DFT results

1. spinel MgIn₂O₄ in No. 227, Hᵢ: r2SCAN, against HSE06's band edges ΔE_form(H_i, q = +1, EF = E_VBM) for a H₂ gas reservoir -1.53 eV
2. La₄Er₂O₉ in No. 12, Hᵢ: r2SCAN, against HSE06's band edges ΔE_form(H_i, q = +1, EF = E_VBM) for a H₂ gas reservoir -2.02 eV
3. orthorhombic CaTiO3 in Pnma, interstitial H: r2SCAN, against HSE06's band edges ΔE_form(H_i, q = +1, EF = E_VBM) for a H₂ gas reservoir -1.75 eV
4. Be₂Si₂C₃ in No. 115, Hᵢ: r2SCAN, against HSE06's band edges ΔE_form(H_i, q = +1, EF = E_VBM) for a H₂ gas reservoir 0.57 eV
5. SrSc₂O₄ in No. 63, Hᵢ: r2SCAN, against HSE06's band edges ΔE_form(H_i, q = +1, EF = E_VBM) for a H₂ gas reservoir -2.27 eV
6. GaAl₃O₆ in No. 8, Hᵢ: r2SCAN, against HSE06's band edges ΔE_form(H_i, q = +1, EF = E_VBM) for a H₂ gas reservoir -1.85 eV
7. LiGaZrSn2Ta2O13 in C2221, interstitial H: r2SCAN, against HSE06's band edges ΔE_form(H_i, q = +1, EF = E_VBM) for a H₂ gas reservoir -2.77 eV
8. Y₃O₄F in No. 36, Hᵢ: r2SCAN, against HSE06's band edges ΔE_form(H_i, q = +1, EF = E_VBM) for a H₂ gas reservoir -2.28 eV